zinc pyroarsenate (P-1) by r2SCAN meta-GGA -> calculated E_g 2.73 eV
Ta5C3As2 (R-3m), on the lattice of Ta5C3P2 by r2SCAN+SOC -> calculated E_g 0.00 eV
Ga8PtCo (Cmmm) by DFT (PBEsol) -> calculated E_g 0.00 eV
spinel Cr2CuSe4 by DFT-LDA -> calculated E_g 0.00 eV; vs experimental value: band gap = 0 eV (spinel, metallic, no gap)
CdNaI3 (R-3), -1% biaxial strain in the (0001) plane by HSE06 hybrid DFT -> calculated E_g 3.31 eV
C2H6Cl5SeTa (Cmc2_1), +2% biaxial strain in the (001) plane by r2SCANh -> calculated E_g 3.28 eV
PdMoTiTa (P4mm), on the lattice of HfTiMoPd by r2SCAN meta-GGA -> calculated E_g 0.00 eV
IrCo2TiSi5 (P3m1), -0.5% biaxial strain in the (0001) plane by MS-PBEl -> calculated E_g 0.00 eV